Simulation summary

Sn₄Ni₃PdSr₂ (space group P4̄m2, No. 115) / r²SCAN / near-Fermi-level density of states (DOS, window half-width ≈ 0.4 eV) 0.579 states/eV per atom
tetragonal Nb₄N₃, tungsten-on-niobium substitution (WNb) (5-fold site), 1 of 20 replaced / HSE06 / near-Fermi-level density of states (DOS, window half-width ≈ 0.4 eV) 0.304 states/eV per atom
PbMgCs₂AsP (space group Pmm2, No. 25) / r2SCAN-L / near-Fermi-level density of states (DOS, window half-width ≈ 0.4 eV) 0.210 states/eV per atom
CrWB (space group Immm, No. 71), neutral tungsten vacancy defect (VW), supercell of 30 atoms / GGA-PBEsol / near-Fermi-level density of states (DOS, window half-width ≈ 0.4 eV) 0.548 states/eV per atom
Cs₄O₅At (space group I4, No. 79), nitrogen-on-oxygen substitution (NO) (site 2 of 2), 1 of 15 replaced / LDA / near-Fermi-level density of states (DOS, window half-width ≈ 0.4 eV) 0.280 states/eV per atom
D019 Ir₃W, ruthenium-on-iridium substitution (RuIr), 1 of 18 replaced / r2SCAN+rVV10 / near-Fermi-level density of states (DOS, window half-width ≈ 0.4 eV) 0.498 states/eV per atom
Ni₂CeGe₂ (space group I4/mmm, No. 139), cobalt-on-nickel substitution (CoNi), x_Co = 25% / LDA / near-Fermi-level density of states (DOS, window half-width ≈ 0.4 eV) 2.083 states/eV per atom / degree of spin polarisation around EF 9.86 % / net spin magnetisation per cell 1.474 μB / highest spin moment of any atom 0.707 μB
GaPd₂Mg (space group P4/mmm, No. 123), neutral magnesium on the palladium site (MgPd), supercell of 32 atoms / GGA-PBEsol / near-Fermi-level density of states (DOS, window half-width ≈ 0.4 eV) 0.378 states/eV per atom
Pd2TeSe6 (space group P-31m), Pb substituting for Pd, 1 in 6 / HISS / near-Fermi-level density of states (DOS, window half-width ≈ 0.4 eV) 0.251 states/eV per atom
HfSbSe₄ (space group C2/m, No. 12) / TASK / near-Fermi-level density of states (DOS, window half-width ≈ 0.4 eV) 0.259 states/eV per atom
AgPt₂Hf (space group P4/mmm, No. 123) / r²SCAN / near-Fermi-level density of states (DOS, window half-width ≈ 0.4 eV) 0.258 states/eV per atom
Sc₂SbS (space group R3m, No. 160), neutral sulfur vacancy defect (VS), supercell of 28 atoms / r²SCAN / near-Fermi-level density of states (DOS, window half-width ≈ 0.4 eV) 0.587 states/eV per atom
Cu₄Mn₃Ge₂ (space group P6̄2m, No. 189) / GGA-PBEsol / near-Fermi-level density of states (DOS, window half-width ≈ 0.4 eV) 0.591 states/eV per atom / degree of spin polarisation around EF -29.73 % / highest spin moment of any atom 2.984 μB
In₄La₃Ge (space group I4/mcm, No. 140) / MS-PBEl / near-Fermi-level density of states (DOS, window half-width ≈ 0.4 eV) 0.623 states/eV per atom
Ta₂ZrBa₃O₉ (space group P4/mmm, No. 123), neutral barium vacancy defect (VBa) (site 1 of 2), supercell of 30 atoms / GGA-PBEsol / near-Fermi-level density of states (DOS, window half-width ≈ 0.4 eV) 0.168 states/eV per atom
Ir₂Zr (space group I4₁/amd, No. 141), niobium-on-zirconium substitution (NbZr), 1 of 8 replaced / r²SCAN / near-Fermi-level density of states (DOS, window half-width ≈ 0.4 eV) 0.529 states/eV per atom